First-principles data

crystal  system  theory  remark  ¹¹⁵In NQCC (C_Q) [MHz]  asymmetry parameter η of the electric field gradient tensor
low-density amorphous InGaZnO<sub>4</sub> (4.75 g/cm³)  In atom (neighbours O at 2.10, 2.17, 2.19 and 2.20 Å; H at 1.75 Å; nearest metal Ga at 2.95 Å; 1.75 Å from the defect) at interstitial H (charge -1; as H on metal; nearest metals In at 1.7 Å, Ga at 2.8 Å, Ga at 3.5 Å and Zn at 3.7 Å)  LAK on r2SCAN geometries  such values missed their lab check, which had only other elements; a learned potential made the glass; usually not the lowest form at this charge  454  0.70